Computed values

- Ta<sub>2</sub>PdS<sub>6</sub> [C2/m, No. 12], under uniaxial strain of +1.5% in the [010] direction: PBE+D3(BJ) maximum distance from Ta to its first-shell neighbors 2.592 Å, average strain perpendicular to the loading direction -0.290 %
- NiTa2O6 [P-1], -2% biaxial strain in the (001) plane: DFT-PBEsol maximum distance from Ta to its first-shell neighbors 2.308 Å, strain perpendicular to the (001) plane 1.676 %
- TaPt<sub>2</sub>Te<sub>6</sub> [C2/m, No. 12], pressure: 1.5 GPa: r²SCAN+D3(BJ) maximum distance from Ta to its first-shell neighbors 2.797 Å, volume change -3.775 %
- tantala [Pmmn, No. 59], under uniaxial strain of +1.5% in the [010] direction: DFT-PBEsol maximum distance from Ta to its first-shell neighbors 2.227 Å, average strain perpendicular to the loading direction -0.433 %
- ordered Ta<sub>0.5</sub>Nb<sub>0.5</sub>B [Amm2, No. 38], under uniaxial strain of +2% in the [100] direction: DFT-PBEsol maximum distance from Ta to its first-shell neighbors 2.542 Å, average strain perpendicular to the loading direction -0.439 %
- Ta<sub>2</sub>W<sub>2</sub>Mo [Fmm2, No. 42]: DFT-PBEsol maximum distance from Ta to its first-shell neighbors 3.300 Å
- ordered Ta<sub>1.5</sub>Nb<sub>1.5</sub>Si<sub>2</sub> [Amm2, No. 38], (001) in-plane biaxial strain of -0.8%: DFT-PBE maximum distance from Ta to its first-shell neighbors 2.681 Å, strain perpendicular to the (001) plane 0.604 %
- HfTa<sub>2</sub>TiSi<sub>4</sub> [Pmmm, No. 47], pressure: 5 GPa: DFT-PBEsol maximum distance from Ta to its first-shell neighbors 2.977 Å, volume change -2.908 %
- TaNbO<sub>5</sub> [Cm, No. 8], (001) in-plane biaxial strain of -0.75%: DFT-r2SCAN maximum distance from Ta to its first-shell neighbors 2.096 Å, strain perpendicular to the (001) plane 1.336 %
- TaTi<sub>2</sub>Al<sub>6</sub> [C222, No. 21], pressure: 5 GPa: DFT-r2SCAN maximum distance from Ta to its first-shell neighbors 2.855 Å, volume change -4.023 %
- TaTi<sub>3</sub>Si<sub>4</sub> [Pmmm, No. 47], (001) in-plane biaxial strain of +3%: DFT-r2SCAN maximum distance from Ta to its first-shell neighbors 2.912 Å, strain perpendicular to the (001) plane -2.965 %
- TaNbP2 [Cm], -0.8% biaxial strain in the (010) plane: DFT-PBEsol maximum distance from Ta to its first-shell neighbors 2.521 Å, strain perpendicular to the (010) plane 0.704 %
- TaNbW2Se8 [Pmm2]: r²SCAN+D3(BJ) maximum distance from Ta to its first-shell neighbors 2.583 Å
- Ta10Ge3Si3 [Fmm2], +1% uniaxial strain along [001]: DFT-PBE maximum distance from Ta to its first-shell neighbors 3.471 Å, average strain perpendicular to the loading direction -0.262 %
- TaNb4N5 [Amm2], +2.4% biaxial strain in the (010) plane: DFT-PBEsol maximum distance from Ta to its first-shell neighbors 2.246 Å, strain perpendicular to the (010) plane -1.278 %
- TaWAs2 [Pmm2]: DFT-PBEsol maximum distance from Ta to its first-shell neighbors 2.586 Å